First-principles data

Q: What does GGA-PBE give for the (100) surface of TiWO5 [Pmn21] (9.5 Å film)?
A: The specific surface energy is 0.7 J/m^2.

Task: estimate the PBEsol+D3(BJ) result for ordered Mg0.25Zn0.75O (11-20) [P3m1] (6.5-Å-thick slab) (remark: doubtful: it includes the strain energy of another functional's geometry).
Answer: specific surface energy 1.6 J/m^2

Task: estimate the PET-OMAD-S (machine-learned potential) result for the (010) surface of W4Mo [Fmmm] (6.7 Å film).
Answer: specific surface energy 3.4 J/m^2

Q: What does rigid-ion Morse (force field) give for ordered Sn0.5Ge0.5O2 (100) [Pmn2_1] (7.7-Å-thick slab)?
A: The specific surface energy is 2.4 J/m^2.

Task: estimate the vdW-DF result for TaWN2 (100) [Imm2] (5.8-Å-thick slab) (remark: doubtful: it includes the strain energy of another functional's geometry).
Answer: specific surface energy 2.4 J/m^2

Task: estimate the GGA-PBE result for the (110) surface of L10 AuCu [P4/mmm] (6.2 Å film).
Answer: specific surface energy 1.1 J/m^2

Task: estimate the PET-OMAD-S (machine-learned potential) result for ReTe2 (110) [Pa-3] (6.9-Å-thick slab).
Answer: specific surface energy 1.2 J/m^2

Task: estimate the GGA-PBE result for CaHF (110) [F-43m] (11.5-Å-thick slab) (remark: doubtful: it includes the strain energy of another functional's geometry).
Answer: specific surface energy 0.5 J/m^2

Q: What does revPBE give for Cd2As3I (001) [C2/c] (15.6-Å-thick slab) (remark: doubtful: it includes the strain energy of another functional's geometry)?
A: The specific surface energy is 0.4 J/m^2.

Task: estimate the LDA result for ordered Cd0.5Zn0.5O (11-20) [P3m1] (5.1-Å-thick slab) (remark: doubtful: it includes the strain energy of another functional's geometry).
Answer: specific surface energy 1.0 J/m^2

Task: estimate the GGA-PBEsol result for Ti4C3N (11-20) [R-3m] (6.0-Å-thick slab).
Answer: specific surface energy 3.7 J/m^2

Q: What does GGA-PBEsol give for pyrite-type ZnSe2 (110) [Pa-3] (4.4-Å-thick slab)?
A: The specific surface energy is 0.3 J/m^2.

Task: estimate the MACE-MPA-0 (machine-learned potential) result for the (001) surface of TiNbN2 [I41/amd] (4.3 Å film).
Answer: specific surface energy 1.4 J/m^2

Task: estimate the PET-OMAD-S (machine-learned potential) result for ordered NbAs0.5P0.5 (010) [Pc] (9.6-Å-thick slab).
Answer: specific surface energy 2.0 J/m^2

Q: What does GGA-PBEsol give for the (010) surface plane of herzenbergite (SnS) (8.1-Å-thick slab) (remark: doubtful: it includes the strain energy of another functional's geometry)?
A: The specific surface energy is 0.4 J/m^2.

Task: estimate the LDA result for TiMoN2 (11-20) [P-6m2] (7.1-Å-thick slab) (remark: doubtful: it includes the strain energy of another functional's geometry).
Answer: specific surface energy 3.3 J/m^2